Computed values

Crystal, Case, Method, Remark, Result
c(4×4)β reconstruction of clean GaAs(001), "reaction Ga(C2H5)3(g) → Ga(C2H5)2* + C2H5* (dissociative adsorption) at the two atoms of one dimer (bare As and bare As), central member of a block of dimers, supercell area 1.28 nm²", transition-state theory on HSE06-D3(BJ)//r2SCAN+rVV10, r2SCAN+rVV10 missed its lab check on barriers, "log10 of the rate constant of crossing the barrier in s⁻¹ (from the adsorbed state, 400 °C) 1.7; log10 of the rate constant of crossing the barrier in s⁻¹ (from the adsorbed state, 550 °C) 3.6; log10 of the rate constant of crossing the barrier in s⁻¹ (from the adsorbed state, 700 °C) 4.9"
OH-covered a-Ta2O5 with 4.7 OH nm⁻², "reaction O-H* + TiCl4 → O-TiCl3* + HCl (first ligand exchange), lateral cell area of 1.27 nm²", transition-state theory on ωB97M-V//r2SCAN+rVV10, r2SCAN+rVV10 missed its lab check on barriers; a lower path may exist; one patch of a glass that a learned potential made, "log10 of the rate constant of crossing the barrier in s⁻¹ (from the adsorbed state, 100 °C) 5.0; log10 of the rate constant of crossing the barrier in s⁻¹ (from the adsorbed state, 200 °C) 6.8; log10 of the rate constant of crossing the barrier in s⁻¹ (from the adsorbed state, 300 °C) 7.9; log10 of the rate constant of crossing the barrier in s⁻¹ (from the adsorbed state, 400 °C) 8.7"
"Si0.5Ge0.5(100)-(2×1), with one H on each dimer atom", "etch step (*Si)2(*SiH)GeF + HF(g) + H2O(g) → (*Si)(*SiH)GeF2 + *SiH + H2O(g) (HF breaking the Ge-Si back bond, with H2O as the proton's relay), at a site where one Ge atom starts bonded to F at 1.76, Si at 2.40, Si at 2.41, Si at 2.45 Å, 1.22 nm² cell", transition-state theory on r2SCAN+rVV10, this method missed its lab check on barriers; one random arrangement of the alloy; other bonds change too, "log10 of the rate constant of crossing the barrier in s⁻¹ (from the adsorbed state, 25 °C) -15.5; log10 of the rate constant of crossing the barrier in s⁻¹ (from the adsorbed state, 250 °C) -3.9; log10 of the rate constant of crossing the barrier in s⁻¹ (from the adsorbed state, 600 °C) 2.3"
"Si(100)-(2×1), with one Br on each dimer atom", "etch step (*Si)SiBr3 → *SiBr + SiBr2(g) (SiBr2 leaving; once the site has reacted with 2 HBr), 1.18 nm² cell", transition-state theory on HSE06-D3(BJ)//r2SCAN+rVV10, r2SCAN+rVV10 missed its lab check on barriers; includes the strain of a crowded layer, log10 of the rate constant of crossing the barrier in s⁻¹ (25 °C) -9.0; log10 of the rate constant of crossing the barrier in s⁻¹ (250 °C) 0.6; log10 of the rate constant of crossing the barrier in s⁻¹ (600 °C) 5.8
Mo(110) whose terrace holds 3.6 Cl atoms per nm², "etch step *MoOCl2 + *Cl → MoOCl3(g) (the Mo is an adatom, and takes Cl from the terrace), A = 1.12 nm² per surface cell", transition-state theory on rev-vdW-DF2//r2SCAN+rVV10, not checked against measurements; a higher saddle may lie on the way; the products lie above the transition state; the saddle may be that of another motion, log10 of the rate constant of crossing the barrier in s⁻¹ (25 °C) -0.4; log10 of the rate constant of crossing the barrier in s⁻¹ (250 °C) 5.0; log10 of the rate constant of crossing the barrier in s⁻¹ (600 °C) 7.9
"NH2/NH-terminated β-Si3N4(0001) (6.0 NH2 nm⁻², 6.0 NH nm⁻²)", "reaction N-H* + N-SiH2Cl* → (N)2SiH2* + HCl (later ligand exchange; following N-H* + SiH2Cl2 → N-SiH2Cl* + HCl; the grafted Si is bonded to one NH of the surface), lateral cell area of 1.50 nm²", transition-state theory on ωB97M-V//r2SCAN+rVV10 with a CCSD(T) cluster correction, r2SCAN+rVV10 missed its lab check on barriers; may be largely strain; the products lie above the transition state, log10 of the rate constant of crossing the barrier in s⁻¹ (100 °C) -13.0; log10 of the rate constant of crossing the barrier in s⁻¹ (200 °C) -7.7; log10 of the rate constant of crossing the barrier in s⁻¹ (300 °C) -4.3; log10 of the rate constant of crossing the barrier in s⁻¹ (400 °C) -1.9
OH-covered a-SiO2 with 4.1 OH nm⁻², "reaction O-H* + O-SiH2(NEt2)* → (O)2SiH2* + HNEt2 (later ligand exchange; following O-H* + SiH2(NEt2)2 → O-SiH2(NEt2)* + HNEt2; the grafted Si is bonded to one O of the surface), lateral cell area of 1.45 nm²", transition-state theory on ωB97M-V//r2SCAN+rVV10, r2SCAN+rVV10 missed its lab check on barriers; may be largely strain; one patch of a glass that a learned potential made, log10 of the rate constant of crossing the barrier in s⁻¹ (100 °C) 4.9; log10 of the rate constant of crossing the barrier in s⁻¹ (200 °C) 6.5; log10 of the rate constant of crossing the barrier in s⁻¹ (300 °C) 7.5; log10 of the rate constant of crossing the barrier in s⁻¹ (400 °C) 8.2
otherwise hydrogen-terminated 4H-SiC(000-1) surface with steps one bilayer high, "reaction SiH3* + H* → SiH2* + H2(g) (elimination from an adsorbed fragment; the group's H leaves with the other site's H) at an atom of a step's edge and the lower terrace's nearest (Si-SiH3 and C-H), lateral cell area of 2.62 nm²", transition-state theory on ωB97M-V//r2SCAN+rVV10, not checked against measurements, log10 of the rate constant of crossing the barrier in s⁻¹ (1100 °C) 0.6; log10 of the rate constant of crossing the barrier in s⁻¹ (1350 °C) 2.5; log10 of the rate constant of crossing the barrier in s⁻¹ (1600 °C) 3.9
Ge(111):F (1 F per top Ge), "etch step (*Ge)3GeF + HF(g) → (*Ge)2GeF2 + *GeH (HF breaking the Ge-Ge back bond), 1.25 nm² slab model", transition-state theory on HSE06-D3(BJ)//r2SCAN+rVV10, r2SCAN+rVV10 missed its lab check on barriers, "log10 of the rate constant of crossing the barrier in s⁻¹ (from the adsorbed state, 25 °C) -19.7; log10 of the rate constant of crossing the barrier in s⁻¹ (from the adsorbed state, 250 °C) -5.9"
bare Ru(0001) surface, "reaction F* + SiF3* → SiF4 (ligand's removal by a reducing agent's fragment; following SiF4 → SiF3* + F*; the grafted Si is bonded to three Ru of the surface), lateral cell area of 1.01 nm²", transition-state theory on r2SCAN+rVV10, not checked against measurements; the products lie above the transition state, log10 of the rate constant of crossing the barrier in s⁻¹ (100 °C) 7.6; log10 of the rate constant of crossing the barrier in s⁻¹ (200 °C) 8.5; log10 of the rate constant of crossing the barrier in s⁻¹ (300 °C) 9.1; log10 of the rate constant of crossing the barrier in s⁻¹ (400 °C) 9.5
GaAs(110) surface without adsorbates, "reaction In (adatom) + Ga (top layer) → In (top layer) + Ga (adatom) (an adatom's exchange into the top layer), lateral cell area of 1.35 nm²", transition-state theory on rev-vdW-DF2//r2SCAN+rVV10, not checked against measurements, log10 of the rate constant of crossing the barrier in s⁻¹ (400 °C) 3.2; log10 of the rate constant of crossing the barrier in s⁻¹ (550 °C) 5.0; log10 of the rate constant of crossing the barrier in s⁻¹ (700 °C) 6.2
OH-covered a-InGaZnO4 with 6.9 OH nm⁻², "reaction O-Ta(NtBu)(NEt2)2* + H2O → O-Ta(NtBu)(NEt2)(OH)* + HNEt2 (co-reactant's ligand exchange; following O-H* + Ta(NtBu)(NEt2)3 → O-Ta(NtBu)(NEt2)2* + HNEt2; the grafted Ta is bonded to two O of the surface), lateral cell area of 1.16 nm²", transition-state theory on RPBE//r2SCAN+rVV10, r2SCAN+rVV10 missed its lab check on barriers; a higher saddle may lie on the way; one patch of a glass that a learned potential made; the reference surface relaxed to a lower form, "log10 of the rate constant of crossing the barrier in s⁻¹ (from the adsorbed state, 400 °C) 7.8"
"Si0.75Ge0.25(001)-(2×1) with H background coverage around the reaction site, fully strained to Si (−1.0%)", "reaction Si2H6(g) → SiH3* + SiH3* (dissociative adsorption) at the two atoms of one dimer (bare Ge and bare Ge), lateral cell area of 2.36 nm²", transition-state theory on r2SCAN+rVV10, this method missed its lab check on barriers; one random arrangement of the alloy, "log10 of the rate constant of crossing the barrier in s⁻¹ (from the adsorbed state, 800 °C) 9.9; log10 of the rate constant of crossing the barrier in s⁻¹ (from the adsorbed state, 1000 °C) 10.2"
"hydroxylated α-Al2O3(0001), with 5.1 terminal OH and 5.1 bridging OH per nm²", "etch step *Al + *OH + HF(g) → *Al-F + H2O(g) (HF turning OH into H2O), 1.37 nm² cell", transition-state theory on ωB97M-V//r2SCAN+rVV10, not checked against measurements; the products lie above the transition state, "log10 of the rate constant of crossing the barrier in s⁻¹ (from the adsorbed state, 25 °C) 9.0; log10 of the rate constant of crossing the barrier in s⁻¹ (from the adsorbed state, 250 °C) 10.5; log10 of the rate constant of crossing the barrier in s⁻¹ (from the adsorbed state, 600 °C) 11.3"
clean (-111) facet of m-HfO2, "ligand transfer O* + MoF6 → O-MoF5* + F*, which hands F to a top Hf atom (originally bonded to 6 O), A = 1.31 nm² per surface cell", transition-state theory on ωB97M-V//r2SCAN+rVV10, not checked against measurements; a higher saddle may lie on the way, "log10 of the rate constant of crossing the barrier in s⁻¹ (from the adsorbed state, 150 °C) 10.8; log10 of the rate constant of crossing the barrier in s⁻¹ (from the adsorbed state, 250 °C) 11.2; log10 of the rate constant of crossing the barrier in s⁻¹ (from the adsorbed state, 350 °C) 11.4"
H-terminated AlN(000-1), "reaction H* + H* → H2(g) (recombinative desorption) at two neighbouring top atoms (N-H and N-H), H coverage of 3/4 monolayer, surface supercell of 1.00 nm²", transition-state theory on r2SCAN+rVV10, this method missed its lab check on barriers; a spin crossing wasn't calculated; its electronic state is in doubt; the path was followed in a higher electronic state, log10 of the rate constant of crossing the barrier in s⁻¹ (1100 °C) -4.0; log10 of the rate constant of crossing the barrier in s⁻¹ (1350 °C) -1.1; log10 of the rate constant of crossing the barrier in s⁻¹ (1600 °C) 1.1